Calculated properties

Compound & Method & Remark & Result \\
\hline
tetragonal MnPd (001)/tetragonal InGaP2 (001) [zincblende (100)] interface & r²SCAN+rVV10 & this method failed a lab check: work of separation & work of separation 2.20 J/m² \\
trigonal HfS2 (0001)/hexagonal LiO (0001) interface & r²SCAN+rVV10 & - & work of separation 0.49 J/m²; shortest film–substrate distance 2.72 Å; interfacial dipole shift 2.29 eV \\
cubic ScAl3 (100)/tetragonal MgH2 (100) interface & r²SCAN+rVV10 & - & shortest film–substrate distance 1.83 Å; interfacial dipole shift -0.12 eV \\
rhombohedral Ba2NF (10-14) contacted by tetragonal YSi2 (001) & r²SCAN+rVV10 with HSE06 band edges & this method failed a lab check: a barrier's change between two metals on one substrate & electron barrier height 0.15 eV; hole barrier height 1.68 eV \\
orthorhombic CuTe (001)/X1-La2SiO5 (10-1) interface & r²SCAN+rVV10 & - & shortest film–substrate distance 3.00 Å; interfacial dipole shift -0.07 eV \\
cubic CuBr (110)/cubic Si (110) heterojunction & r²SCAN+rVV10 with dielectric-dependent hybrid r²SCAN band edges & not checked against measurements & valence band offset (CuBr relative to Si) -1.08 eV; conduction band offset (CuBr relative to Si) 0.49 eV \\
α2-Ti3Al (0001)/β-TeO3 (0001) interface & r²SCAN+rVV10 & this method failed a lab check: work of separation & work of separation 8.59 J/m² \\
monolayer Sb2Te3 supported on Os (10-10) & r²SCAN+rVV10 with HSE06 band edges & the sheet didn't stay whole; this method failed a lab check: a barrier's change between two contacts, against spectra & electron barrier height 0.021 eV; hole barrier height 0.713 eV \\
interface between In (101) and polar orthorhombic hafnia-type ZrO2 (110) & r²SCAN+rVV10 & this method failed a lab check: a work of adhesion's change between two substrates & work of separation 0.89 J/m²; work of adhesion (capped at twice the metal surface energy) 0.89 J/m² \\
monoclinic As2Te3 (001)/triclinic In4Sn3O12 (001) interface & r²SCAN+rVV10 & - & work of separation 0.65 J/m²; shortest film–substrate distance 1.79 Å; interfacial dipole shift -0.42 eV \\
monolayer MoSSe stacked on monolayer WSi2N4 & r²SCAN+rVV10 with HSE06 band edges & - & conduction band offset (MoSSe relative to WSi2N4) -0.654 eV \\
cubic Mg2Sn (111)/tetragonal Ba4Sb2O (101) interface & r²SCAN+rVV10 & - & work of separation 0.74 J/m²; shortest film–substrate distance 1.93 Å; interfacial dipole shift 1.46 eV \\
cubic InP (110)/tetragonal InGaP2 (112) [zincblende (110)] heterojunction, fit 2 & r²SCAN+rVV10 with dielectric-dependent hybrid r²SCAN band edges & not checked against measurements & valence band offset (InP relative to InGaP2) 0.02 eV; conduction band offset (InP relative to InGaP2) -0.34 eV \\
monolayer HfSe2 supported on RuO2 (110) & r²SCAN+rVV10 with HSE06 band edges & this method failed a lab check: a barrier's change between two contacts, against spectra & electron barrier height 0.743 eV; hole barrier height 0.393 eV \\
ScCo/6H-SiC (000-1) & DFT (r2SCAN) & - & interface energy per unit area 1.77 J/m² \\
interface between Pt (111) and SnO2-terminated BaSnO3 (001) & r²SCAN+rVV10 & - & interfacial separation 2.15 Å \\